Within r²SCAN+rVV10, ordered CaAs₀.₅P₀.₅ in P-6m2 is found to have an electron effective mass in the ab plane of 1.7 m_0 and a me* along c of 0.074 m_0.
Pd2CuAl in I4/mmm was studied in DFT-r2SCAN, where its Im ε_inter at ħω = 3 eV equals 8.1 and its Im ε_inter at ħω = 5 eV equals 5.6.